Simulation summary

Q: What does ωB97M-V/SMD//B3LYP-D4 give for the solution-phase oxidation by HO$_2$⁻ of the Si–Si linkage in SiH$_2$(SiH$_3$)–SiH$_3$ (a cluster mimicking silicon, with water as solvent) (stepwise oxidative pathway, 1 M etchant, 2 added explicit waters) (remark: this method missed its lab check; the change with temperature is unreliable)?
A: The activation free energy at 80 °C (largest rise from the reactants or any earlier minimum) is 67.3 kJ/mol and the log10 of the pseudo-first-order Eyring rate constant per bond in s⁻¹ at 80 °C and 1 mol/L etchant is 2.9.

Task: estimate the ωB97M-V/SMD//B3LYP-D4 result for Ge–O bond cleavage in Ge(OH)-OGeOH (a cluster model of GeO) by OH⁻ in aqueous solution (3 added explicit waters, c(etchant) = 1 mol/L, along the associative path) (remark: this method missed its lab check; the change with temperature is unreliable).
Answer: activation free energy at 80 °C (largest rise from the reactants or any earlier minimum) 73.3 kJ/mol and log10 of the pseudo-first-order Eyring rate constant per bond in s⁻¹ at 80 °C and 1 mol/L etchant 2.0

Task: estimate the ωB97M-V/SMD//B3LYP-D4 result for the breaking of the Si–F bond in Si(OH)$_3$-F by aqueous OH⁻ (6 added explicit waters, c(etchant) = 1 mol/L, along the associative path) (remark: this method missed its lab check; the change with temperature is unreliable).
Answer: activation free energy at 80 °C (largest rise from the reactants or any earlier minimum) 60.4 kJ/mol and log10 of the pseudo-first-order Eyring rate constant per bond in s⁻¹ at 80 °C and 1 mol/L etchant 3.9

Q: What does ωB97M-V/SMD//B3LYP-D4 give for Sc-O bond breaking by acid hydrolysis (H$_3$O⁺, aqueous) in the Sc(OH)F(H$_2$O)-OSc(OH)$_2$(H$_2$O) cluster model of Sc$_2$O$_3$ (3 additional explicit water molecules, 1 M etchant, hydrolysis) (remark: this method missed its lab check; the change with temperature is unreliable; the metal has fewer neighbors than in many solids, so may react far more easily than its film; the metal may hold too few waters; ωB97M-V's barriers on metals are below measured ones; forms with a further bridge, which can be much lower, were left out)?
A: The activation free energy at 80 °C (largest rise from the reactants or any earlier minimum) is 48.6 kJ/mol, the log10 of the pseudo-first-order Eyring rate constant per bond in s⁻¹ at 80 °C and 1 mol/L etchant is 5.7, the activation free energy at 160 °C (largest rise from the reactants or any earlier minimum) is 50.2 kJ/mol and the log10 of the pseudo-first-order Eyring rate constant per bond in s⁻¹ at 160 °C and 1 mol/L etchant is 6.9.

Q: What does ωB97M-V/SMD//B3LYP-D4 give for the aqueous cleavage of the Si-O bond of Si(OSiH3)(OH)F-OSiH3 (a cluster model of SiO2) by water (helped by NH3) (3 further explicit waters, etchant at 1 mol/L, associative path) (remark: this method missed its lab check; the change with temperature is unreliable)?
A: The activation free energy at 80 °C (largest rise from the reactants or any earlier minimum) is 60.3 kJ/mol and the log10 of the pseudo-first-order Eyring rate constant per bond in s⁻¹ at 80 °C and 1 mol/L etchant is 3.9.

Q: What does ωB97M-V/SMD//B3LYP-D4 give for the aqueous cleavage of the Si-P bond of SiH2(OH)-PH2 (a cluster model of phosphorus-doped silicon) by NH2O⁻ (3 further explicit waters, etchant at 1 mol/L, associative path) (remark: this method missed its lab check; the change with temperature is unreliable)?
A: The activation free energy at 80 °C (largest rise from the reactants or any earlier minimum) is 34.8 kJ/mol and the log10 of the pseudo-first-order Eyring rate constant per bond in s⁻¹ at 80 °C and 1 mol/L etchant is 7.7.

Q: What does ωB97M-V/SMD//B3LYP-D4 give for the GeH(GeH$_3$)(OH)-GeH$_3$ germanium cluster model with its Ge-Ge bond oxidized by H$_2$O$_2$ and HCl in aqueous solution (stepwise oxidation by 1 molar preassociated etchant with 3 added explicit waters) (remark: this method missed its lab check; the change with temperature is unreliable; ωB97M-V's barriers for Ge and SiGe are far above those from measured etch rates)?
A: The activation free energy at 80 °C (largest rise from the reactants or any earlier minimum) is 127.0 kJ/mol and the log10 of the Eyring rate constant per bond (s⁻¹) at 80 °C and 1 M preassociated etchant is -5.9.

Task: estimate the ωB97M-V/SMD//B3LYP-D4 result for the aqueous cleavage of the Si-Si bond of SiH3-SiH3 (a cluster model of silicon) by water (2 further explicit waters, in pure water, direct path with no adduct) (remark: this method missed its lab check; the change with temperature is unreliable).
Answer: activation free energy at 80 °C (largest rise from the reactants or any earlier minimum) 153.8 kJ/mol, base-10 logarithm of the per-bond Eyring rate (s⁻¹) in neat water at 80 °C -9.9, activation free energy at 160 °C (largest rise from the reactants or any earlier minimum) 165.9 kJ/mol and base-10 logarithm of the per-bond Eyring rate (s⁻¹) in neat water at 160 °C -7.1

Q: What does ωB97M-V/SMD//B3LYP-D4 give for the HF-facilitated splitting of the Si–N linkage of Si(NHSiH$_3$)$_3$-NH$_2$ (a molecular model of silicon nitride) by water in aqueous media (3 added explicit waters, c(etchant) = 1 mol/L, along the associative path) (remark: this method missed its lab check; the change with temperature is unreliable; another of the molecules may react from a side branch more easily; ωB97M-V's Si-N barriers are far below those from measured etch rates)?
A: The activation free energy at 80 °C (largest rise from the reactants or any earlier minimum) is 50.5 kJ/mol and the log10 of the pseudo-first-order Eyring rate constant per bond in s⁻¹ at 80 °C and 1 mol/L etchant is 5.4.

Q: What does ωB97M-V/SMD//B3LYP-D4 give for the Sc–O scission reaction between H$_3$PO$_4$ and a water-solvated scandium silicate cluster (Sc(OH)$_2$(H$_2$O)-OSi(OH)$_3$) (with 3 extra explicit water molecules and 1 M etchant, route where the new group first attaches to the metal) (remark: this method missed its lab check; the change with temperature is unreliable; the metal has fewer neighbors than in many solids, so may react far more easily than its film; the metal may hold too few waters; ωB97M-V's barriers on metals are below measured ones; forms with a further bridge, which can be much lower, were left out)?
A: The activation free energy at 80 °C (largest rise from the reactants or any earlier minimum) is 53.5 kJ/mol, the log10 of the pseudo-first-order Eyring rate constant per bond in s⁻¹ at 80 °C and 1 mol/L etchant is 5.0, the activation free energy at 160 °C (largest rise from the reactants or any earlier minimum) is 55.2 kJ/mol and the log10 of the pseudo-first-order Eyring rate constant per bond in s⁻¹ at 160 °C and 1 mol/L etchant is 6.3.

Q: What does ωB97M-V/SMD//B3LYP-D4 give for Si–C bond breaking by HF molecules in aqueous solution for SiF$_3$–CH$_2$Cl, a cluster model of an unexposed or plasma-treated low-k dielectric film (3 added explicit waters, c(etchant) = 1 mol/L, along the associative path) (remark: this method missed its lab check; the change with temperature is unreliable)?
A: The activation free energy at 80 °C (largest rise from the reactants or any earlier minimum) is 135.6 kJ/mol and the log10 of the pseudo-first-order Eyring rate constant per bond in s⁻¹ at 80 °C and 1 mol/L etchant is -7.2.

Q: What does ωB97M-V/SMD//B3LYP-D4 give for the aqueous cleavage of the Si-O bond of Si(OSiH3)2(O⁻)-OSiH3 (a cluster model of SiO2 in an alkali) by water (helped by H3PO4) (3 added explicit waters, c(etchant) = 1 mol/L, along the associative path) (remark: this method missed its lab check; the change with temperature is unreliable)?
A: The activation free energy at 80 °C (largest rise from the reactants or any earlier minimum) is 56.9 kJ/mol, the log10 of the pseudo-first-order Eyring rate constant per bond in s⁻¹ at 80 °C and 1 mol/L etchant is 4.5, the activation free energy at 160 °C (largest rise from the reactants or any earlier minimum) is 60.6 kJ/mol and the log10 of the pseudo-first-order Eyring rate constant per bond in s⁻¹ at 160 °C and 1 mol/L etchant is 5.6.

Q: What does ωB97M-V/SMD//B3LYP-D4 give for the NH$_3$-promoted aqueous hydrolysis of the Si-Si bond of SiH(SiH$_3$)F-SiH$_3$ (Si cluster model) (3 added explicit waters, c(etchant) = 1 mol/L, along the associative path) (remark: this method missed its lab check; the change with temperature is unreliable)?
A: The activation free energy at 80 °C (largest rise from the reactants or any earlier minimum) is 57.5 kJ/mol and the log10 of the pseudo-first-order Eyring rate constant per bond in s⁻¹ at 80 °C and 1 mol/L etchant is 4.4.

Task: estimate the ωB97M-V/SMD//B3LYP-D4 result for the aqueous reaction in which H$_2$O$_2$ combined with HF oxidizes the silicon–silicon bond of SiH(SiH$_3$)(OH)-SiH$_3$ (a molecular model of silicon) (1 mol dm⁻³ preassociated etchant, 3 further water molecules treated explicitly, oxidation in one elementary step) (remark: this method missed its lab check; the change with temperature is unreliable).
Answer: activation free energy at 80 °C (largest rise from the reactants or any earlier minimum) 108.5 kJ/mol and log10 of the Eyring rate constant per bond (s⁻¹) at 80 °C and 1 M preassociated etchant -3.2

Task: estimate the ωB97M-V/SMD//B3LYP-D4 result for the Si–O bond-breaking reaction in the etching of SiO$_2$ by aqueous HF$_2$⁻ with NH$_4$⁺, modeled by the Si(OSiH$_3$)(OH)F-OSiH$_3$ cluster (associative mechanism, 3 additional explicit waters, preformed etchant complex at 1 mol/L) (remark: this method missed its lab check; the change with temperature is unreliable).
Answer: activation free energy at 80 °C (largest rise from the reactants or any earlier minimum) 52.0 kJ/mol and log10 of the Eyring rate constant per bond (s⁻¹) at 80 °C and 1 M preassociated etchant 5.2

Q: What does ωB97M-V/SMD//B3LYP-D4 give for Ge–Si scission in SiGe by F⁻(aq) with NH$_4$⁺(aq) (cluster model: GeH(SiH$_3$)(OH)-SiH$_3$) (1 M pre-complexed etchant, +3 explicit H2O, direct reaction, no adduct formed) (remark: this method missed its lab check; the change with temperature is unreliable; rough, as its top isn't a saddle; ωB97M-V's barriers for Ge and SiGe are far above those from measured etch rates)?
A: The activation free energy at 80 °C (largest rise from the reactants or any earlier minimum) is 145.2 kJ/mol and the log10 of the Eyring rate constant per bond (s⁻¹) at 80 °C and 1 M preassociated etchant is -8.6.

Task: estimate the ωB97M-V/SMD//B3LYP-D4 result for neutral aqueous hydrolysis of Ge(OH)$_3$–OGe(OH)$_3$ (a cluster mimicking GeO$_2$) at the Ge–O bond (cluster-continuum, 1 added explicit waters, pure H2O, addition–elimination via an adduct) (remark: this method missed its lab check; the change with temperature is unreliable).
Answer: activation free energy at 80 °C (largest rise from the reactants or any earlier minimum) 80.9 kJ/mol, base-10 logarithm of the per-bond Eyring rate (s⁻¹) in neat water at 80 °C 0.9, activation free energy at 160 °C (largest rise from the reactants or any earlier minimum) 94.7 kJ/mol and base-10 logarithm of the per-bond Eyring rate (s⁻¹) in neat water at 160 °C 1.5

Q: What does ωB97M-V/SMD//B3LYP-D4 give for the aqueous oxidation of the Si-H bond of Si(CH3)3-H (a cluster model of hydrogen-rich SiC or SiCO) by HO2⁻ (3 further explicit waters, etchant at 1 mol/L, multistep oxidation) (remark: this method missed its lab check; the change with temperature is unreliable)?
A: The activation free energy at 80 °C (largest rise from the reactants or any earlier minimum) is 120.3 kJ/mol and the log10 of the pseudo-first-order Eyring rate constant per bond in s⁻¹ at 80 °C and 1 mol/L etchant is -4.9.

Q: What does ωB97M-V/SMD//B3LYP-D4 give for the aqueous cleavage of the Si-N bond of SiF3-NHSiH3 (a cluster model of silicon nitride) by water (no further explicit waters, etchant at 1 mol/L, associative path) (remark: this method missed its lab check; the change with temperature is unreliable; ωB97M-V's Si-N barriers are far below those from measured etch rates)?
A: The activation free energy at 80 °C (largest rise from the reactants or any earlier minimum) is 110.8 kJ/mol, the base-10 logarithm of the per-bond Eyring rate (s⁻¹) in neat water at 80 °C is -3.5, the activation free energy at 160 °C (largest rise from the reactants or any earlier minimum) is 119.0 kJ/mol and the base-10 logarithm of the per-bond Eyring rate (s⁻¹) in neat water at 160 °C is -1.4.

Task: estimate the ωB97M-V/SMD//B3LYP-D4 result for the aqueous oxidation of the Si-H bond of SiF3-H by H2O2 with NH3 (3 further explicit waters, etchant at 1 mol/L, its parts already together, multistep oxidation) (remark: this method missed its lab check; the change with temperature is unreliable; probably too high, as this functional overestimates saddles with a long O-O bond).
Answer: free energy of activation ΔG$_{act}$ (80 °C, max. rise from reactants or any prior minimum, even off-path) 88.3 kJ/mol and log10 of the Eyring rate constant per bond (s⁻¹) at 80 °C and 1 M preassociated etchant -0.2

Q: What does ωB97M-V/SMD//B3LYP-D4 give for the reaction of Ti(OH)F$_2$–OTi(OH)$_3$ (model compound for TiO$_2$) with HF and the H$_3$O⁺ ion that cleaves the Ti–O linkage in water (1 M pre-complexed etchant, +3 explicit H2O, new metal-ligand bond forms first) (remark: this method missed its lab check; the change with temperature is unreliable; the metal has fewer neighbors than in many solids, so may react far more easily than its film; the metal may hold too few waters; ωB97M-V's barriers on metals are below measured ones; forms with a further bridge, which can be much lower, were left out)?
A: The activation free energy at 80 °C (largest rise from the reactants or any earlier minimum) is 57.5 kJ/mol and the log10 of the Eyring rate constant per bond (s⁻¹) at 80 °C and 1 M preassociated etchant is 4.4.

Q: What does ωB97M-V/SMD//B3LYP-D4 give for the wet-etch scission of the Si-N bond in the silicon-rich nitride cluster Si(SiH$_3$)$_2$(NH$_2$)-NHSiH$_3$ by OH⁻ (3 added explicit waters, c(etchant) = 1 mol/L, along the associative path) (remark: this method missed its lab check; the change with temperature is unreliable; ωB97M-V's Si-N barriers are far below those from measured etch rates)?
A: The activation free energy at 80 °C (largest rise from the reactants or any earlier minimum) is 65.5 kJ/mol and the log10 of the pseudo-first-order Eyring rate constant per bond in s⁻¹ at 80 °C and 1 mol/L etchant is 3.2.

Q: What does ωB97M-V/SMD//B3LYP-D4 give for neutral-water hydrolysis of the Si-N bond of SiF$_2$-NH in the SiF$_2$NH(SiH$_2$NH)$_3$ ring (a silicon nitride cluster) (extra explicit H2O: 3, medium: pure water, mechanism: associative) (remark: this method missed its lab check; the change with temperature is unreliable; ωB97M-V's Si-N barriers are far below those from measured etch rates)?
A: The activation free energy at 80 °C (largest rise from the reactants or any earlier minimum) is 48.0 kJ/mol, the base-10 logarithm of the per-bond Eyring rate (s⁻¹) in neat water at 80 °C is 5.8, the activation free energy at 160 °C (largest rise from the reactants or any earlier minimum) is 62.9 kJ/mol and the base-10 logarithm of the per-bond Eyring rate (s⁻¹) in neat water at 160 °C is 5.4.

Q: What does ωB97M-V/SMD//B3LYP-D4 give for the aqueous wet-etch step in which water, with help from H$_3$PO$_4$, breaks the Si-O bond of the low-k OSG model Si(CH$_3$)$_2$F-OSiH$_3$ (3 added explicit waters, c(etchant) = 1 mol/L, along the associative path) (remark: this method missed its lab check; the change with temperature is unreliable)?
A: The activation free energy at 80 °C (largest rise from the reactants or any earlier minimum) is 102.1 kJ/mol, the log10 of the pseudo-first-order Eyring rate constant per bond in s⁻¹ at 80 °C and 1 mol/L etchant is -2.2, the activation free energy at 160 °C (largest rise from the reactants or any earlier minimum) is 118.7 kJ/mol and the log10 of the pseudo-first-order Eyring rate constant per bond in s⁻¹ at 160 °C and 1 mol/L etchant is -1.4.